First-principles data

Task: estimate the r2SCAN+D3(BJ) result for CdSbO2F (P21/m) (-0.5% biaxial strain in the (100) plane) (remark: without LO-TO splitting).
Answer: ω_max(Γ) 678 cm⁻¹

Task: estimate the HSE06 result for HfSiO4 (I41/amd) (+1.5% uniaxial strain along [001], other dimensions held).
Answer: mean nearest-neighbour distance 1.712 angstrom, distance from silicon to the closest atom in its first coordination shell 1.630 angstrom and longest Si–X distance (X = first-shell neighbor) 1.630 angstrom

Q: What does r2SCAN give for B5Al3P5As3 (No. 156) (remark: doubtful: the gap is so narrow that the bands may be crossed or inverted)?
A: The calculated lowest direct band-gap energy E_dir is 0.449 eV.

Q: What does r2SCAN+rVV10 give for TaPd2 (No. 71) ((100)-plane biaxial strain: -1.5%)?
A: The electronic density of states near the Fermi level (within about 0.2 eV) is 0.541 states/eV per atom, the mean carrier speed at the Fermi energy is 5.223 10⁵ m/s, the strain energy per atom is 6.935 meV/atom and the average of the two in-plane principal stresses (tension taken as positive) is -4.451 GPa.

Task: estimate the PBEsol result for LuAuO2 (No. 194).
Answer: C13 109.8 GPa, C33 324.0 GPa, C44 9.98 GPa and Poisson's ratio (Voigt–Reuss–Hill average) 0.391

Task: estimate the HISS result for AgMg2InO4 (No. 121) (remark: doubtful).
Answer: harmonic average of the effective mass of holes over crystal directions 1.923 m_e

Q: What does HLE16 give for SrCl4 (P-1) (remark: doubtful)?
A: The harmonic average of the effective mass of holes over crystal directions is 2.062 m_e.

Q: What does r2SCAN give for cotunnite-type CaH2 (Pnma)?
A: The G_Hill is 35.33 GPa, the modulus of elasticity (Hill average) is 85.48 GPa, the Poisson's ratio (Voigt–Reuss–Hill average) is 0.210, the isotropic aggregate VP is 6.992 km s⁻¹ and the S-wave velocity of the polycrystalline material is 4.237 km s⁻¹.